DFT results

Compound  Case  Functional  Remark  in-plane IR intensity per cell (x + y) [km/mol]
α-cristobalite SiO<sub>2</sub>(101) surface with 4.9 single silanol groups per nm²  band of the bend of OH bonded to Si (mixed with the symmetric Si-O stretch of OH bonded to Si; the 3rd highest in wavenumber of 3 such; one mode per cell) at the reacting site after the step Si-O-H* + HfCl4 → Si-O-HfCl3* + HCl (earlier: SiCl4 binds at O-H and loses Cl as HCl, then H2O replaces the grafted group's Cl with OH, releasing HCl (three times)), 1.6 nm² per periodic cell  DFT-PBEsol  not checked against measurements; the product may have lower forms; rough, from few k-points  220